Calculated properties

| Crystal | System | Theory | Remark | Result |
|---|---|---|---|---|
| Cl-terminated Si0.5Ge0.5(100)-(2×1) (one Cl per dimer atom) | N atom (in C6H16NSi; bonded to 2 C and Si) of reacted SiH3(NiPr2) (split into C6H16ClNSi (with Cl from the slab, with no bond to the surface) and H (on Ge)), 0.82 nm⁻² coverage | r²SCAN+rVV10 | one random arrangement of the alloy; other products may be lower | shortest bond length N-C 1.47 Å; longest bond length N-C 1.48 Å; bond length N-Si 1.70 Å; height above the adsorbate-free surface's top heavy atom 3.1 Å |
| amorphous InGaZnO4 with 6.9 OH groups/nm² | N atom (in C7H11NZr; bonded to 2 C and Zr, and to Ga of the surface) of the adsorbed product of the step O-H* + O-Zr(C5H5)(NMe2)2* → (O)2Zr(C5H5)(NMe2)* + HNMe2 (earlier: ZrCp(NMe2)3 binds at O-H and loses NMe2 as HNMe2), 0.86 nm⁻² coverage | r²SCAN+rVV10 | one small patch, and a learned potential made the glass; the surface is metastable, as it has a lower form; the product may have lower forms | shortest bond length N-C 1.47 Å; longest bond length N-C 1.48 Å; bond length N-Zr 2.42 Å; bond length N-Ga (to the surface) 1.92 Å; height above the adsorbate-free surface's top heavy atom 0.3 Å |